First-principles data

1. otherwise clean Si(001)-2×1 with an in-plane strain of +3.0%, reaction PH2* → PH* + H* (decomposition of an adsorbed fragment; the group's H moves to a surface Si atom that is two bonds from its site, and its P atom bonds to a surface Si atom that is two bonds from its site) at the two atoms of one dimer (Si-PH2 and Si-H), 2.51 nm² supercell: r2SCAN+rVV10 (remark: a bare dimer is flat rather than buckled in some state; a structure isn't fully relaxed; its electronic state is in doubt; on this stretched face a flat dimer may be lower) r(H-Si), bond formed, in the product geometry 1.49 Å, r(P-Si), bond formed, in the product geometry 2.41 Å